Zr$_{7}$Sc$_{8}$N$_{6}$ [R-3m] by DFT-r2SCAN → lowest intraband plasma frequency over all polarization directions 0.75 eV, largest principal value of the plasma frequency tensor 3.06 eV, ħω_p,a 3.06 eV, plasma energy along the b direction 3.06 eV, ħω_p,c 0.75 eV, rms Fermi velocity 3.33 10⁵ m/s